Task: estimate the LDA result for hexagonal WAl<sub>5</sub> [P6<sub>3</sub>22, no. 182].
Answer: average DOS within approximately ±0.4 eV of the Fermi level 0.200 states/eV per atom

Q: What does LDA give for MoN [Pm-3m]?
A: The average DOS within approximately ±0.4 eV of the Fermi level is 0.364 states/eV per atom.

Task: estimate the LDA result for a Ti-for-Sc substitution in monoclinic ScZrCoGe<sub>2</sub> [C2/m, no. 12] (25% Ti-doped).
Answer: average DOS within approximately ±0.4 eV of the Fermi level 0.654 states/eV per atom

Task: estimate the optB86b-vdW result for tetragonal Mg<sub>10</sub>NiRh<sub>7</sub>Bi<sub>2</sub> [I4/mmm, no. 139] (two solute atoms far from each other).
Answer: average DOS within approximately ±0.4 eV of the Fermi level 0.516 states/eV per atom

Q: What does LDA give for orthorhombic Y<sub>5</sub>Ge<sub>6</sub> [Cmmm, no. 65]?
A: The average DOS within approximately ±0.4 eV of the Fermi level is 0.477 states/eV per atom.

Task: estimate the r²SCAN result for a neutral Sn interstitial in AuIn2Sn2Sb [R-3m] (24-atom cell) (remark: doubtful: the cells may differ in a second way, such as a distortion that only some of them made, so their differences needn't come from the stated change).
Answer: average DOS within approximately ±0.4 eV of the Fermi level 0.408 states/eV per atom

Q: What does HSE06 give for a neutral Mg vacancy (next to 2 Al and 10 Mg) in hexagonal Mg<sub>14</sub>CuAl [P-6m2, no. 187] (simulation box of 48 atoms)?
A: The average DOS within approximately ±0.4 eV of the Fermi level is 0.303 states/eV per atom.

Q: What does HSE06 give for Zn substituting for Al (site 2 of 3) in FeAl6 [Cmcm] (1 in 24)?
A: The average DOS within approximately ±0.4 eV of the Fermi level is 0.236 states/eV per atom.